OH-terminated amorphous SiO2 (4.1 OH nm⁻²), inhibitor layer of 3-hexyne (bound by hexyne + H* → C6H11*), 1.45 nm² cell / rev-vdW-DF2//r2SCAN+rVV10 (remark: r2SCAN+rVV10 missed its lab check on layers' densities and losses; one patch of a glass that a learned potential made; the slab has a lower form; this layer may not form) / coverage-dependent reaction energy per added molecule (0 to 0.7 molecules per nm²) -1.61 eV / coverage-dependent reaction energy per added molecule (0.7 to 1.4 molecules per nm²) -1.45 eV / coverage-dependent reaction energy per added molecule (1.4 to 2.1 molecules per nm²) -1.42 eV / coverage-dependent reaction energy per added molecule (2.1 to 2.8 molecules per nm²) -1.32 eV / coverage-dependent reaction energy per added molecule (2.8 to 3.4 molecules per nm²) -1.07 eV / coverage-dependent reaction energy per added molecule (3.4 to 4.1 molecules per nm²) -0.22 eV